{"formula": "SiO2 on Si(110) (model 2)", "case": "Si dangling bond (backed by three Si, a centre of the Pb family) (charge +1; 2.6 Å into the Si from the interface; nearest its centre are Si at 0.0 Å, Si at 2.2 Å and Si at 2.3 Å) in a stack", "xc": "PBEsol on HSE06 geometries", "remark": "atoms' shifts narrowly missed their lab check; one small model of the interface", "initial-state O 1s XPS shift produced by the defect at a single atomic site 4.0 Å from its center [eV]": 0.28}